Simulation summary

Formula	System	Theory	Remark	Result
bare NiSi(010), in the setting Pnma, whose b is the shortest axis versus amorphous SiO2 with 4.1 OH per nm²	initial uptake of HfCl4 with no inhibitor, precursor at 10 Pa	transition-state theory on rev-vdW-DF2//r2SCAN+rVV10 (no better than guessing on published processes)	this method missed its lab check on sticking probabilities; first steps on ideal surfaces, not a film's selectivity; one patch of a glass that a learned potential made; the limits are for a further step that takes 1 s or no time; the slab has a lower form; this approach missed its lab check on selectivity; uptake on NiSi(010) may be too high	lower limit of log10 of the uptake rate on NiSi(010) over that on SiO$_2$ at 250 °C -5.1; lower limit of log10 of the uptake rate on NiSi(010) over that on SiO$_2$ at 350 °C -6.3; upper limit of the base-10 logarithm of the uptake rate on NiSi(010) relative to SiO$_2$ at 250 °C 0.4; upper limit of the base-10 logarithm of the uptake rate on NiSi(010) relative to SiO$_2$ at 350 °C 1.0
ferroelectric orthorhombic hafnium oxide	Mg atom occupying a Hf lattice site next to an O vacancy defect, lowest formation energy configuration for each q	hybrid DFT (HSE06)	not checked against measurements	relaxation volume for q = -2, E$_F$ at the VBM -0.8 Å3; relaxation volume (charge state -2, electron reservoir at the CBM) -3.7 Å3; strain derivative of the defect formation energy, dE_f/dε, for biaxial tension in the (001) plane, q = -2, E$_F$ at the VBM 13 meV/%; dE_f/dε (uniaxial stress ∥ [100], tensile ε > 0, q = -2, E$_F$ = E$_{VBM}$) 43 meV/%
coherent epitaxial V film on Ti(0001)	-	rev-vdW-DF2	the same calculation in r2SCAN+rVV10 missed its lab check on wetting; the program warned about an electronic state; the slab's magnetism may be an artefact; a layer relaxed to another structure in this method	energy released per atom on forming the first monolayer from free gas-phase atoms (positive if exothermic) 5.01 eV
amorphous In-Ga-Zn oxide (In:Ga:Zn = 2:1:1)	In atom (bonded to 5 O; 3.90 Å from the defect) at an O vacancy holding two H (charge 0; as two H on metals; the missing O was bonded to 1 In, 1 Ga and 2 Zn; nearest metals In at 1.9 Å, Ga at 2.0 Å, Zn at 2.1 Å, Zn at 2.2 Å and Zn at 3.6 Å)	DFT (r2SCAN)	such values missed their lab check, which had only other elements; a learned potential made the glass	nuclear quadrupole interaction constant C_Q(¹¹⁵In) -287 MHz; EFG tensor asymmetry 0.69
Nb-substituted In$_2$O$_3$ (Ia-3, 3.12% of In atoms replaced, dopant density 9.5×10²⁰ cm⁻³)	neutral dopant in a periodic supercell, site coordinated by 6 O, undoped r2SCAN lattice parameters, site symmetry 2, without SOC	LAK on r2SCAN geometries	not checked against measurements; another form is close in energy, and other methods may prefer it; one dopant per cell can't show mixed charge states	number of conduction electrons per impurity atom 2
amorphous InGaZnO4 of low density (4.75 g/cm³)	H atom (of a hydroxyl; nearest O at 0.981 and 2.00 Å; its O has Zn at 2.05 Å (which has 5 O), In at 2.21 Å (5 O), In at 2.37 Å (6 O)) at interstitial H (charge +1; as a hydroxyl; nearest metals In at 2.6 Å, In at 2.6 Å, Zn at 2.8 Å, In at 2.8 Å and Zn at 3.0 Å)	HSE06 on r2SCAN geometries	such values missed their lab check, which had only other elements; a learned potential made the glass	²H C_Q 0.250 MHz; EFG tensor asymmetry 0.06
zinc-blende silicon carbide	Co atom occupying a Si lattice site, charge +1, defect conc. 1E20 cm-3, w/o free-carrier scattering	HSE06 (partly with r2SCAN force constants) + T-matrix and Boltzmann transport	the same calculation in r2SCAN missed its lab check on dopants that give free carriers; the defect's scattering is probably a little low; from a small supercell, whose images affect the defect strongly	average phonon-defect scattering rate at 2 THz 0.13 ns⁻¹; average phonon-defect scattering rate at 3 THz 0.77 ns⁻¹; average phonon-defect scattering rate at 4 THz 3.3 ns⁻¹; average phonon-defect scattering rate at 6 THz 82 ns⁻¹; average phonon-defect scattering rate at 8 THz 120 ns⁻¹; average phonon-defect scattering rate at 12 THz 70 ns⁻¹
amorphous Si$_3$N$_4$, surface groups: 4.3 NH$_2$/nm² + 4.3 NH/nm²	tetrakis(tert-butoxo)hafnium adsorbed, in-plane cell area 2.33 nm²	transition-state theory on rev-vdW-DF2//r2SCAN+rVV10	not checked against measurements; one patch of a glass that a learned potential made; the slab has a lower form	log10 k$_{des}$ (k$_{des}$ in s⁻¹) for desorption of the intact molecule at 150 °C 11.8
a-Al$_2$O$_3$ (7.2 OH/nm²)	reaction Ru(cymene)(chd) → Ru(cymene)* + chd (Ru(cymene)(chd) = (1,3-cyclohexadiene)(p-cymene)ruthenium), in-plane cell area 1.11 nm²	r2SCAN+rVV10	crowded by its periodic images; one patch of a glass that a learned potential made; the saddle may be that of another motion; the slab has a lower form	transition-state Bader charge of the reacting O atom -1.44 e; transition-state Bader charge of the reacting Ru atom 0.73 e
gaseous AlBr3	-	rev-vdW-DF2//r2SCAN+rVV10	only r2SCAN+rVV10 has a lab check's verdict	E$_{dim}$ per dimer (negative = bound) -1.13 eV
a-GaZnO (Ga:Zn = 2:1)	Ga atom (bonded to 4 O; 3.26 Å from the defect) at an O vacancy (charge +2; the missing O was bonded to 1 Ga and 2 Zn; nearest metals Ga at 1.9 Å, Zn at 2.9 Å, Ga at 2.9 Å, Zn at 3.0 Å and Zn at 3.1 Å)	DFT (r2SCAN)	such values missed their lab check; a learned potential made the glass; the sign means little, as η is near 1	NQCC C_Q for Ga-71 -17.6 MHz; EFG tensor asymmetry 0.91
amorphous In-Ga oxide (In:Ga = 3:1)	Ga atom (neighbours O at 1.80, 1.87 and 1.87 Å; nearest metal In at 3.04 Å; 1.69 Å from the defect) with the most spin in its sphere at an O vacancy (charge +1; the missing O was bonded to 1 In and 2 Ga; nearest metals Ga at 1.7 Å, In at 2.1 Å, Ga at 2.4 Å, Ga at 2.7 Å and Ga at 3.5 Å)	HSE06 on r2SCAN geometries	a learned potential made the glass; this form is never the stable one in HSE06	N$_s$↑ − N$_s$↓ in the atom's PAW sphere 0.064 electrons; l = 1 projected spin population in the atom's PAW augmentation sphere 0.088 electrons; d-projected spin population within the atomic PAW sphere 0.013 electrons